First-principles data

tetragonal ordered In0.5Ga0.5BN2 [I-42m] (-1.6% [001] uniaxial strain) was studied in r²SCAN, where its average volume per atom equals 9 Å3/atom.
Within GGA-PBEsol, monoclinic BrCLaN2 [P2_1/m] (lattice fixed to that of LaCN2Cl) is found to have a softest optical mode frequency at q = 0 (negative if unstable) of 81.24 cm-1, a mean high-frequency relative permittivity of 5.451 and a static refractive index n(0) averaged over directions of 2.335.